DFT results

one Co adatom on Si(111):H (one H on each surface Si), surface reactions not excluded | r²SCAN+rVV10 (remark: this method missed its lab check; an atom lies within the surface; it reacts with the surface, and a lower structure may well be missing) | adsorption energy relative to the isolated gas-phase atom (positive = exothermic) 3.24 eV
one adsorbed Pt atom on an Cu(111) substrate, unreacted on the surface | PBEsol (remark: the same calculation in r2SCAN+rVV10 missed its lab check; the program warned about an electronic state) | adsorption energy relative to the isolated gas-phase atom (positive = exothermic) 4.92 eV